Crystal & Space group & Method & Remark & Result \\
\hline
MoNbAlO$_7$ & Pnma & r²SCAN+rVV10 & - & magnetic moment 0.00 μB per atom \\
ZnSn2SiO5 & P21 & r²SCAN+rVV10 & - & density 4.97 g/cm³; energy above competing phases 173 meV/atom; cohesive energy 4.95 eV/atom \\
AuBe & Cmcm & DFT-r2SCAN & - & density 13.36 g/cm³; cohesive energy 3.70 eV/atom; states at Fermi level 0.23 per eV per atom \\
Al$_2$BaI$_8$(110) surface & P$\bar{4}$n2 & DFT-r2SCAN & perhaps lowered by a distortion & surface energy 0.12 J/m² \\
hafnium ditelluride (HfTe$_2$) & Fd$\bar{3}$m & r²SCAN+rVV10 & - & magnetic moment 0.00 μB per atom \\
AgNiSr & P2$_1$/m & DFT-r2SCAN & the magnetic order is undecided & magnetic moment 0.19 μB per atom \\
Al$_2$Ag$_3$La$_3$ & Pm & DFT-r2SCAN & - & volume 25.3 Å³ per atom \\
Be$_2$GeON$_2$ & Cmc2$_1$ & DFT-r2SCAN & - & formation energy -1.46 eV per atom \\